compound & symmetry & theory & enthalpy of formation [eV atom⁻¹] \\
\hline
AsInPd2Zr2 & I-42d & PET-OMAD-S (machine-learned potential) & -0.72 \\